Calculated properties

compound	space group	functional	result
Zr3Ni3Sb4	I-43d	r2SCAN meta-GGA	rms vibrational amplitude of zirconium along a single axis at T = 298 K 0.077 angstrom; rms vibrational amplitude of nickel along a single axis at T = 298 K 0.074 angstrom; rms vibrational amplitude of antimony along a single axis at T = 298 K 0.069 angstrom
FeC₄O₄·2H₂O	R-3	r2SCAN+U+rVV10	rms vibrational amplitude of iron along a single axis at T = 298 K 0.104 angstrom; rms vibrational amplitude of hydrogen along a single axis at T = 298 K 0.183 angstrom; rms vibrational amplitude of carbon along a single axis at T = 298 K 0.136 angstrom; rms vibrational amplitude of oxygen along a single axis at T = 298 K 0.154 angstrom
glauberite sodium calcium sulfate	-	r2SCAN meta-GGA	rms vibrational amplitude of sodium along a single axis at T = 298 K 0.141 angstrom; rms vibrational amplitude of calcium along a single axis at T = 298 K 0.098 angstrom; rms vibrational amplitude of sulfur along a single axis at T = 298 K 0.092 angstrom; rms vibrational amplitude of oxygen along a single axis at T = 298 K 0.125 angstrom
ilmenite cobalt titanate	-	r2SCAN+U	rms vibrational amplitude of cobalt along a single axis at T = 298 K 0.070 angstrom; rms vibrational amplitude of titanium along a single axis at T = 298 K 0.064 angstrom; rms vibrational amplitude of oxygen along a single axis at T = 298 K 0.073 angstrom